{"compound": "the gas-phase reaction Li(NEtMe) → Li(NHMe) + C2H4", "method": "ωB97M-V//PBE0-D3(BJ)", "remark": "not checked against measurements", "reaction enthalpy at 298 K [kJ/mol]": 86.5, "Gibbs energy of reaction at 298 K and 1 bar [kJ/mol]": 38, "Gibbs energy of reaction at 500 K and 1 bar [kJ/mol]": 5, "Gibbs energy of reaction at 700 K and 1 bar [kJ/mol]": -27}
{"compound": "gas-phase reaction Cu(acac)2 + H2O → Cu(OH)(acac) + Hacac", "system": "acac: acetylacetonato", "method": "ωB97M(2)//PBE0-D3(BJ)", "remark": "not checked against measurements", "reaction enthalpy at 298 K [kJ/mol]": 105.8}
{"compound": "gas-phase reaction Mo(EtCp)2H2 + NH3 → Mo(EtCp)H2(NH2) + EtCpH", "method": "CCSD(T)//PBE0-D3(BJ)", "remark": "not checked against measurements", "reaction enthalpy at 298 K [kJ/mol]": 231.3}
{"compound": "the gas-phase ligand exchange Ta(CH3)3Cl2 + Al(CH3)3 → Ta(CH3)4Cl + Al(CH3)2Cl", "method": "CCSD(T)//ωB97X-D3(BJ)", "remark": "not checked against measurements", "reaction enthalpy at 298 K [kJ/mol]": 23.2}
{"compound": "gas-phase reaction Al(hfac)I2 → Al(hfac)I + I", "system": "hfac: hexafluoroacetylacetonate", "method": "PBE0-D3(BJ)", "remark": "not checked against measurements", "reaction enthalpy at 298 K [kJ/mol]": 277.1, "reaction entropy at 298 K and 1 bar [J/(mol K)]": 133}
{"compound": "gas-phase reaction CH3CH2CCH → CH3CHCCH + H", "method": "RPBE//PBE0-D3(BJ)", "remark": "not checked against measurements", "reaction enthalpy at 298 K [kJ/mol]": 330.2}
{"compound": "gas-phase reaction Al(dmap)(CH3)2 → Al(CH3NCH2CH(CH3)O)(CH3)2 + CH3", "system": "dmap: 1-dimethylamino-2-propoxide", "method": "rev-vdW-DF2//PBE0-D3(BJ)", "remark": "not checked against measurements", "reaction enthalpy at 298 K [kJ/mol]": 302.6}
{"compound": "gas-phase silylation MoH2Cp2 + SiH4 → MoH(SiH3)Cp2 + H2", "method": "PW6B95-D3(BJ)//ωB97X-D3(BJ)", "remark": "not checked against measurements", "reaction enthalpy at 298 K [kJ/mol]": -33.4}